Calculated properties

[LAK on r2SCAN geometries] InGaZnO4 in a low-density amorphous state at 4.75 g/cm³, O atom (bonded to 2 In and 2 Zn at 1.92 to 2.46 Å), defect-free, quenched sample 2 (remark: such values missed their lab check; a learned potential made the glass): quadrupole coupling C_Q of ¹⁷O = 3.40 MHz
[LAK on r2SCAN geometries] a-InGaZnO (In:Ga:Zn = 1:3:2), O atom (bonded to 1 In, 1 Ga and 1 Zn; to 1 In, 1 Ga and 2 Zn without the defect; 2.54 Å from the defect) at an O vacancy (charge 0; the missing O was bonded to 1 In, 1 Ga and 2 Zn; nearest metals Ga at 1.4 Å, Zn at 1.4 Å, In at 2.5 Å, Zn at 2.7 Å and Zn at 3.4 Å) (remark: such values missed their lab check; a learned potential made the glass): quadrupole coupling C_Q of ¹⁷O = 3.44 MHz
[LAK on r2SCAN geometries] amorphous In-Ga-Zn oxide (In:Ga:Zn = 5:1:3), O atom (bonded to 2 In and 2 Zn; 3.32 Å from the defect) at an O vacancy (charge +2; the missing O was bonded to 2 In and 1 Zn; nearest metals Zn at 2.0 Å, In at 2.4 Å, In at 2.5 Å, In at 3.4 Å and In at 3.5 Å) (remark: such values missed their lab check; a learned potential made the glass): quadrupole coupling C_Q of ¹⁷O = -2.22 MHz
[r2SCAN with semicore states] a-InGaZnO (In:Ga:Zn = 4:2:3), O atom (bonded to 1 In and 2 Zn at 1.93 to 2.06 Å), defect-free, quenched sample 1 (remark: such values missed their lab check; a learned potential made the glass): quadrupole coupling C_Q of ¹⁷O = 5.66 MHz
[r2SCAN] a-InGaZnO (In:Ga:Zn = 2:1:3), O atom (bonded to 2 In, 1 Ga and 1 Zn; 2.76 Å from the defect) at interstitial H (charge -1; as H on metal; nearest metals In at 1.7 Å, Ga at 2.6 Å, Zn at 2.7 Å, Ga at 2.8 Å and Zn at 3.1 Å) (remark: such values missed their lab check; a learned potential made the glass; usually not the lowest form at this charge; includes a lasting rearrangement of the glass): quadrupole coupling C_Q of ¹⁷O = 1.65 MHz, field-gradient asymmetry η = 0.89
[r2SCAN] a-InZnO (In:Zn = 1:3), O atom (bonded to 2 In and 2 Zn at 1.99 to 2.20 Å), defect-free, quenched sample 1 (remark: such values missed their lab check; a learned potential made the glass): quadrupole coupling C_Q of ¹⁷O = 2.21 MHz, field-gradient asymmetry η = 0.81
[LAK on r2SCAN geometries] a-GaZnO (Ga:Zn = 1:1), O atom (bonded to 2 Ga and 1 Zn; 2.73 Å from the defect) at interstitial H (charge +1; as a hydroxyl; nearest metals Ga at 2.3 Å, Zn at 2.3 Å, Ga at 2.4 Å, Ga at 2.6 Å and Zn at 2.8 Å) (remark: such values missed their lab check; a learned potential made the glass): quadrupole coupling C_Q of ¹⁷O = 4.40 MHz
[HSE06 on r2SCAN geometries] a-InGaZnO (In:Ga:Zn = 3:1:2), O atom (bonded to 3 In and 1 Zn at 1.97 to 2.31 Å), defect-free, quenched sample 1 (remark: such values missed their lab check; a learned potential made the glass): quadrupole coupling C_Q of ¹⁷O = 3.41 MHz
[HSE06 on r2SCAN geometries] amorphous In2O3 (a-In2O3), O atom (bonded to 4 In; 3.15 Å from the defect) at an O vacancy (charge +2; the missing O was bonded to 3 In; nearest metals In at 2.1 Å, In at 2.5 Å, In at 3.3 Å, In at 3.4 Å and In at 3.5 Å) (remark: such values missed their lab check; a learned potential made the glass; includes a lasting rearrangement of the glass): quadrupole coupling C_Q of ¹⁷O = 3.11 MHz
[r2SCAN with semicore states] a-InGaZnO (In:Ga:Zn = 1:3:6), O atom (bonded to 1 Ga and 3 Zn at 1.84 to 2.20 Å), defect-free, quenched sample 2 (remark: such values missed their lab check; a learned potential made the glass): quadrupole coupling C_Q of ¹⁷O = 3.34 MHz
[r2SCAN] amorphous In-Ga oxide (In:Ga = 1:1), O atom (bonded to 4 In; 2.93 Å from the defect) at an O vacancy (charge 0; the missing O was bonded to 3 In and 1 Ga; nearest metals Ga at 1.8 Å, In at 1.8 Å, In at 2.2 Å, In at 2.5 Å and Ga at 3.3 Å) (remark: such values missed their lab check; a learned potential made the glass): quadrupole coupling C_Q of ¹⁷O = -3.02 MHz, field-gradient asymmetry η = 0.60
[LAK on r2SCAN geometries] a-InGaZnO (In:Ga:Zn = 1:2:1), O atom (bonded to 1 Ga and 2 Zn; 3.72 Å from the defect) at interstitial H (charge +1; as a hydroxyl; nearest metals Zn at 2.5 Å, Zn at 2.5 Å, Zn at 2.5 Å, Ga at 3.2 Å and Ga at 3.2 Å) (remark: such values missed their lab check; a learned potential made the glass): quadrupole coupling C_Q of ¹⁷O = 2.94 MHz
[r2SCAN] a-InGaO (In:Ga = 3:1), O atom (neighbours In at 2.10 Å (which has 6 O), In at 2.13 Å (5 O), In at 2.20 Å (6 O), In at 2.48 Å (6 O); 2.49 Å from the defect) at interstitial H (charge -1; as H on metal; nearest metals In at 1.8 Å, In at 2.0 Å, Ga at 2.8 Å, In at 3.0 Å and Ga at 3.7 Å) (remark: such values missed their lab check; a learned potential made the glass; usually not the lowest form at this charge): quadrupole coupling C_Q of ¹⁷O = 3.19 MHz, field-gradient asymmetry η = 0.65
[HSE06 on r2SCAN geometries] a-InZnO (In:Zn = 1:5), O atom (bonded to 3 In and 1 Zn; 3.51 Å from the defect) at an O vacancy (charge 0; the missing O was bonded to 1 In and 3 Zn; nearest metals Zn at 1.6 Å, Zn at 1.7 Å, In at 2.2 Å, Zn at 2.6 Å and Zn at 3.1 Å) (remark: such values missed their lab check; a learned potential made the glass): quadrupole coupling C_Q of ¹⁷O = 3.28 MHz